DFT results

Crystal, Case, Functional, Electronic DOS in a window of about ±0.2 eV centered on the Fermi energy [states/eV per atom]
cubic perovskite SrNbO3, -1% uniaxial deformation along [001], PBE, 0.232